Computed values

amorphous gallium zinc oxide with an atomic Ga:Zn ratio of 1:2, O atom (bonded to 1 Ga and 3 Zn; 3.46 Å from the defect) (the higher in coupling of 2 such) at an O vacancy holding two H (charge +2; as one H on metal and a hydroxyl; the missing O was bonded to 2 Ga and 1 Zn; nearest metals Ga at 1.9 Å, Ga at 1.9 Å, Ga at 2.9 Å, Zn at 3.0 Å and Zn at 3.3 Å) by LAK on r²SCAN geometries (remark: such values missed their lab check; a learned potential made the glass) → quadrupole coupling C_Q of ¹⁷O -1.98 MHz
wurtzite zinc oxide (P6$_3$mc), Co on the Zn site, defect conc. 1E20/cm3, q = +1, 4 unpaired e⁻, excl. free-carrier scattering by r²SCAN + T-matrix and Boltzmann transport (remark: this method missed its lab check on dopants that give free carriers; the defect's scattering is probably a little low; leaves out scattering by the defect's spin or reorientation; the change in the bonds probably reaches beyond the atoms calculated) → mean phonon-defect scattering rate (1.5 THz) 0.42 ns⁻¹, mean phonon-defect scattering rate (2 THz) 1.3 ns⁻¹, mean phonon-defect scattering rate (3 THz) 18 ns⁻¹, mean phonon-defect scattering rate (4 THz) 21 ns⁻¹
gas-phase Ni(acac)2 + HI → Ni(acac)I + Hacac, Hacac: acetylacetone (enol), acac: acetylacetonate by transition-state theory with Eckart tunneling on PW6B95-D3(BJ)//ωB97X-D3(BJ) (ωB97X-V for some structures) (remark: the same calculation in ωB97M-V missed its lab check on rates; a ground state's spin is unsure; overstated, as the saddle lies below the reactants) → log10 of the rate constant in cm³ molecule⁻¹ s⁻¹ (100 °C, high-pressure limit) -12.4, log10 of the rate constant in cm³ molecule⁻¹ s⁻¹ (200 °C, high-pressure limit) -12.5, log10 of the rate constant in cm³ molecule⁻¹ s⁻¹ (300 °C, high-pressure limit) -12.6, log10 of the rate constant in cm³ molecule⁻¹ s⁻¹ (400 °C, high-pressure limit) -12.7
amorphous indium zinc oxide with an atomic In:Zn ratio of 1:2, O atom (neighbours Zn at 1.95 Å (which has 4 O), Zn at 1.97 Å (4 O), In at 2.17 Å (5 O), In at 2.48 Å (6 O)), no defects, quench #6 by DFT (r2SCAN) (remark: not checked against measurements; a learned potential made the glass) → initial-state O 1s binding-energy shift (relative to its element's mean in the defect-free film) -0.25 eV
O on N's site with added H near the interface of Si3N4 on the polar faces of GaN, 1.4 Å from the Si$_3$N$_4$/Ga-face GaN(0001) interface (interface 1), on the GaN side by DFT (r2SCAN) (remark: one site in one model; its depth differs with its charge; not checked against measurements) → binding energy (positive if bound) relative to interstitial H 4.9 Å into the GaN (Fermi level at the VBM of GaN) 0.76 eV, binding energy (positive if bound) relative to interstitial H 4.9 Å into the GaN (Fermi level at mid-gap of GaN) 0.76 eV
the reaction Ru(acac)2(CO)2* → Ru(acac)(CO)2* + acac* on Ru(10-15) precovered with 4.1 CH3 per nm², 1.69 nm² cell, acac: acetylacetonate by harmonic transition-state theory on optB88-vdW//rev-vdW-DF2 (remark: the same calculation in rev-vdW-DF2 missed its lab check on clean surfaces' barriers; any barrier to entering the layer is left out; DFT didn't follow the whole path; may be too fast, as any rise to the separated fragments isn't counted) → log10 of the reaction probability per collision from the gas (300 °C, if the layer doesn't block it) 0.0
(101)-oriented α-cristobalite SiO$_2$ with 4.9 × 10¹⁴ surface OCH$_3$ groups/cm², surface O atom (bonded to Si, and to C of the adsorbate; 1.3 Å below the adsorbate-free surface's top heavy atom) beside reacted CO (turned into C2H3O (with CH3 from the slab, on O)), 0.61 nm⁻² coverage by PBEsol ΔSCF on r²SCAN+rVV10 geometries (remark: its lab check passed, but had no case like this; other products may be lower) → core-level O 1s binding energy (from the vacuum level of the adsorbate-free surface, calibrated to one measured line) 537.57 eV, core-level O 1s binding-energy shift (relative to the substrate's own line) 0.71 eV
the second transition state in the aqueous cleavage of the Ge-Si bond of Ge(SiH3)(OH)2-SiH3 (a cluster model of SiGe) by HF2⁻, 6 further explicit waters, etchant at 1 mol/L, associative path; at this point: Ge-Si breaks by B3LYP-D4/C-PCM → Ge-Si distance (bond to the leaving group) 3.533 Å, magnitude of the imaginary frequency 56 cm-1
gas-phase dissociative ionization e⁻ + SbMe2(tBu) → SbMe(tBu)⁺ + CH3 + 2 e⁻ by PBE0-D3(BJ)//ωB97X-D3(BJ) (remark: not checked against measurements) → thermochemical threshold energy at 0 K 9.61 eV
periclase (magnesium oxide), B on the Mg site paired with N on the O site, charge +1, spin 1/2, about Cs symmetry, nucleus: O with 6 Mg at 2.08 to 2.18 Å, 2.93 Å from the atom with the most spin, mean of 2 alike by PBEsol on HSE06 geometries (remark: this charge is never the stable one) → isotropic ¹⁷O hyperfine coupling a -4.27 MHz, axial ¹⁷O hyperfine coupling b (A∥ = a + 2b) -9.56 MHz, quadrupole coupling eQVzz/h of ¹⁷O -0.97 MHz, net spin on the atom (in its Voronoi cell) 0.059 electrons
Si–C bond scission by water in the low-k SiOCH cluster model Si(OH)$_3$–CH$_3$ under aqueous conditions, in neat water with 4 additional explicit waters, direct route without adduct formation by PBE0-D3(BJ)/SMD//B3LYP-D4 (remark: this method missed its lab check; the change with temperature is unreliable) → log10 of the Eyring rate per bond in s⁻¹ (80 °C, in pure water) -17.8, log10 of the Eyring rate per bond in s⁻¹ (160 °C, in pure water) -14.0
wurtzite AlN (P63mc), Ge on Al's site next to Si on Al's site, charge -2, atom: Si with 4 N at 1.65 to 1.81 Å, part of the defect by PBEsol ΔSCF on r²SCAN geometries (remark: such values missed their lab check; the frozen core may make Si's shifts 10 to 20% too large) → core-level Si 2p binding-energy shift (relative to Si on Al's site at charge +1) -1.87 eV
gas-phase dissociative electron attachment e⁻ + HfCp(NH2)2 → HfCp(NH2) + NH2⁻ by CCSD(T)//ωB97X-D3(BJ) (remark: not checked against measurements) → thermochemical threshold energy at 0 K 3.66 eV
decomposition of Al(CH$_3$)F* to AlF* + CH$_3$* on D0₂₃-structured (I4/mmm) ZrAl$_3$(110) with Al termination by optB88-vdW//rev-vdW-DF2 (remark: the same calculation in rev-vdW-DF2 missed its lab check; the top lies below the separated reactants or products) → activation barrier from the adsorbed reactant 0.54 eV
gas-phase conversion of GeH$_4$ to GeH$_3$NHC(CH$_3$)$_3$ via protonolysis by (CH$_3$)$_3$CNH$_2$ with release of H$_2$ by transition-state theory with Eckart tunneling on ωB97M-V//ωB97X-D3(BJ) (remark: this method missed its lab check on rates) → log10 of the reaction probability per collision (100 °C, high-pressure limit) -31.1, log10 of the reaction probability per collision (200 °C, high-pressure limit) -25.5, log10 of the reaction probability per collision (300 °C, high-pressure limit) -21.8, log10 of the reaction probability per collision (400 °C, high-pressure limit) -19.2
gas-phase reaction [Mo(NH2)4]2 → 2 Mo(NH2)4 by CCSD(T)//PBE0-D3(BJ) (remark: not checked against measurements; the program warned about an electronic state) → dissociation enthalpy at 298 K 284.5 kJ/mol